Calculated properties

crystal & symmetry & functional & result \\
\hline
triclinic Sn$_{2}$Cu$_{4}$Te$_{5}$S & #1 & SevenNet-0 (machine-learned potential) & volume per atom 27.9 Å³/atom \\
rhombohedral RhCo$_{3}$Te$_{4}$Br$_{4}$ & #160 & r2SCAN+rVV10 & theoretical electronic band gap 0.98 eV \\